First-principles data

tetragonal Mo6PtNi (P4/mmm) by GGA-PBEsol → density of electronic states g(E) within roughly 0.2 eV on either side of the Fermi level 0.827 states/eV per atom
CoTa2 (Fm-3m), on the lattice of CoCu2 by GGA-PBEsol → density of electronic states g(E) within roughly 0.2 eV on either side of the Fermi level 1.197 states/eV per atom, average Fermi velocity 3.890 10⁵ m/s, max. atomic spin moment ms 0.000 μ_B